Computed values

At the r2SCAN+rVV10 level, tetragonal AuNb2Pt (space group I4/mmm) shows an in-plane ρλ product of 8.239 10⁻¹⁶ Ω m² and a product of resistivity and electron mean free path along the c direction of 10.93 10⁻¹⁶ Ω m².
According to DFT (r2SCAN), tetragonal IrMoPt (space group I4mm) has an in-plane ρλ product of 5.475 10⁻¹⁶ Ω m² and a product of resistivity and electron mean free path along the c direction of 22.68 10⁻¹⁶ Ω m².
According to DFT (LDA), Mo (space group Im-3m) (-3% uniaxial strain along [001]) has an in-plane ρλ product of 5.889 10⁻¹⁶ Ω m² and a product of resistivity and electron mean free path along the c direction of 5.696 10⁻¹⁶ Ω m².
At the DFT (PBEsol) level, hexagonal CuIn2PtTi2 (space group P-6m2) shows an in-plane ρλ product of 24.17 10⁻¹⁶ Ω m², a product of resistivity and electron mean free path along the c direction of 5.027 10⁻¹⁶ Ω m², a νH of 0.344, a polycrystalline longitudinal elastic wave velocity vl of 4.590 km s⁻¹, a S-wave velocity of the polycrystalline material of 2.236 km s⁻¹ and a θD from the mean sound velocity of 293.0 K.
According to DFT (r2SCAN), hexagonal ScSb (scandium monoantimonide) (space group P6_3/mmc) (at p = 0.5 GPa) has an in-plane ρλ product of 49.78 10⁻¹⁶ Ω m² and a product of resistivity and electron mean free path along the c direction of 72.75 10⁻¹⁶ Ω m².
At the DFT (PBEsol) level, tetragonal Al2InIr3 (space group P4/mmm) shows an in-plane ρλ product of 16.34 10⁻¹⁶ Ω m², a product of resistivity and electron mean free path along the c direction of 10.17 10⁻¹⁶ Ω m², a νH of 0.304, a polycrystalline longitudinal elastic wave velocity vl of 5.015 km s⁻¹, a S-wave velocity of the polycrystalline material of 2.660 km s⁻¹ and a θD from the mean sound velocity of 363.3 K.
At the DFT (PBEsol) level, tetragonal GaIn2Zr3 (space group P4/mmm) shows an in-plane ρλ product of 9.142 10⁻¹⁶ Ω m², a product of resistivity and electron mean free path along the c direction of 32.86 10⁻¹⁶ Ω m², a νH of 0.290, a polycrystalline longitudinal elastic wave velocity vl of 4.770 km s⁻¹, a S-wave velocity of the polycrystalline material of 2.596 km s⁻¹ and a θD from the mean sound velocity of 316.4 K.
At the DFT (PBEsol) level, CaLu2SbN (space group P4/mmm) shows an in-plane ρλ product of 11.46 10⁻¹⁶ Ω m², a product of resistivity and electron mean free path along the c direction of 9.319 10⁻¹⁶ Ω m², a νH of 0.266, a polycrystalline longitudinal elastic wave velocity vl of 4.115 km s⁻¹, a S-wave velocity of the polycrystalline material of 2.322 km s⁻¹ and a θD from the mean sound velocity of 281.9 K.
According to DFT (r2SCAN), tetragonal Hf2RuZr (space group P4mm) (at the lattice parameters of ZrTa2Ru) has an in-plane ρλ product of 7.359 10⁻¹⁶ Ω m² and a product of resistivity and electron mean free path along the c direction of 12.07 10⁻¹⁶ Ω m².
At the DFT (PBEsol) level, rhombohedral GaIr3Y2 (space group R-3m) shows an in-plane ρλ product of 20.20 10⁻¹⁶ Ω m², a product of resistivity and electron mean free path along the c direction of 9.978 10⁻¹⁶ Ω m², a νH of 0.329, a polycrystalline longitudinal elastic wave velocity vl of 4.570 km s⁻¹, a S-wave velocity of the polycrystalline material of 2.309 km s⁻¹ and a θD from the mean sound velocity of 296.8 K.
At the DFT (r2SCAN) level, tetragonal AgHfSn2 (space group P4/mmm) shows an in-plane ρλ product of 11.73 10⁻¹⁶ Ω m² and a product of resistivity and electron mean free path along the c direction of 13.35 10⁻¹⁶ Ω m².
According to DFT (r2SCAN), trigonal Pt2Ru (space group P-3m1) has an in-plane ρλ product of 4.575 10⁻¹⁶ Ω m² and a product of resistivity and electron mean free path along the c direction of 6.634 10⁻¹⁶ Ω m².
At the DFT (r2SCAN) level, tetragonal Ag2PtZn (space group P4mm) shows an in-plane ρλ product of 10.61 10⁻¹⁶ Ω m² and a product of resistivity and electron mean free path along the c direction of 11.03 10⁻¹⁶ Ω m².
According to LDA (VWN), rhombohedral AgAu (space group R-3m) has an in-plane ρλ product of 8.395 10⁻¹⁶ Ω m² and a product of resistivity and electron mean free path along the c direction of 9.743 10⁻¹⁶ Ω m².
According to DFT (PBEsol), tetragonal TiZn (space group P4/nmm) has an in-plane ρλ product of 8.553 10⁻¹⁶ Ω m² and a product of resistivity and electron mean free path along the c direction of 19.97 10⁻¹⁶ Ω m².
At the DFT (PBEsol) level, infinite-layer CaCuO2 shows an in-plane ρλ product of 12.29 10⁻¹⁶ Ω m² and a product of resistivity and electron mean free path along the c direction of 844.9 10⁻¹⁶ Ω m².